r2SCAN run on calcium nickel antimonide CaNiSb [F-43m, No. 216] finished: B0 = 71 GPa
r2SCAN+rVV10 run on B2C17N5 [Cm] finished: calculated density = 2.35 g/cm³, energy relative to competing phases = 106 meV per atom, crystal binding energy relative to isolated atoms = 7.12 eV atom⁻¹, DOS(EF) = 0.02 per eV per atom
the study of a defect (r2SCAN+rVV10, against HSE06's band edges) run on (CS2)(S12) [R-3m], B on C's site finished: defect formation energy (DFE) with EF at the center of the band gap, under defect-favoring growth conditions = 0.61 eV
r2SCAN run on iridium copper boride IrCuB [Fdd2, No. 43], slab: large (remark: −0.61 eV on another face) finished: *H2O adsorption energy ΔE from r2SCAN = -0.94 eV
r2SCAN+rVV10 run on BiSnNb2S4 [P21/c] finished: calculated density = 6.21 g/cm³, energy relative to competing phases = 79 meV per atom, crystal binding energy relative to isolated atoms = 4.90 eV atom⁻¹, DOS(EF) = 0.47 per eV per atom
r2SCAN run on Zn2AlSbSe2 [C222, No. 21] finished: calculated density = 4.84 g/cm³, energy relative to competing phases = 49 meV per atom, crystal binding energy relative to isolated atoms = 2.96 eV atom⁻¹
r2SCAN run on vanadium boride VB2 [R-3m, No. 166] finished: calculated density = 4.85 g/cm³, energy relative to competing phases = 97 meV per atom, crystal binding energy relative to isolated atoms = 6.36 eV atom⁻¹, DOS(EF) = 0.15 per eV per atom; vs measured: VB2 (hexagonal, P6/mmm): density = 5.1 g/cm³ (theoretical density), cohesive energy = 6.43 eV per atom (atomization energy from thermochemical data at 298 K)
r2SCAN run on VMoAl3Si [Pc] finished: calculated density = 4.83 g/cm³, crystal binding energy relative to isolated atoms = 4.60 eV atom⁻¹, DOS(EF) = 0.255 per eV per atom
r2SCAN run on Nb2Ni3Si [P63/mmc] finished: formation enthalpy = -0.50 eV atom⁻¹
r2SCAN run on vanadium mercury boride V9Hg2B16 [R-3m, No. 166], treated as non-magnetic finished: calculated density = 7.10 g/cm³, crystal binding energy relative to isolated atoms = 5.94 eV atom⁻¹, DOS(EF) = 0.443 per eV per atom
r2SCAN run on cerium samarium nitride CeSmN2 [R-3m, No. 166] finished: calculated density = 8.15 g/cm³, energy relative to competing phases = 1 meV per atom, DOS(EF) = 0.48 per eV per atom
r2SCAN run on BaCaZn intermetallic [P4/nmm, No. 129] (remark: the magnetic order is undecided) finished: magnetic moment = 0.02 Bohr magnetons per atom
r2SCAN run on Zr3In intermetallic [I4/mmm, No. 139] finished: formation enthalpy = -0.28 eV atom⁻¹
r2SCANh run on Zn15PdSn8O32 [P-1] finished: magnetic moment = 0.00 Bohr magnetons per atom
r2SCAN+rVV10 run on La3Zn3As3N2 [P21/m], (101) surface finished: surface energy σ = 0.65 J/m^2
r2SCAN run on La5O5(O2)3 [Cm] (remark: the magnetic order is undecided) finished: magnetic moment = 0.06 Bohr magnetons per atom
r2SCAN+rVV10 run on ordered Ba0.5Sr0.5Bi3 [Fm-3m, No. 225] finished: calculated bandgap = 0.00 eV
r2SCAN run on cesium rhodium copper arsenide Cs2Rh2Cu4As5 [I4/mmm, No. 139], (001) face finished: surface energy σ = 0.34 J/m^2
r2SCAN+rVV10 run on Rb5Ag42 [Cmmm] finished: calculated bandgap = 0.00 eV
HSE06 run on Cu3Pa7O19 [P63/m] finished: calculated minimum vertical gap between the valence and conduction bands = 3.19 eV, calculated band-gap energy (incl. SOC) = 3.00 eV
r2SCAN run on Cr4C3 [Cmmm] finished: B0 = 196 GPa
r2SCAN+rVV10 run on 4H-InAs [P63mc, No. 186], (11-20) face finished: surface energy σ = 0.66 J/m^2; vs measured: InAs (F-43m): surface energy = 0.43 J/m² (single crystal, (110) face, indentation)
HSE06 run on Ga23Sn2As11P12 [P3m1, No. 156] finished: volume = 22.1 Å³/atom
r2SCAN+rVV10 run on NaAl2SnP3 [R3m] finished: calculated density = 3.03 g/cm³, energy relative to competing phases = 20 meV per atom, crystal binding energy relative to isolated atoms = 3.81 eV atom⁻¹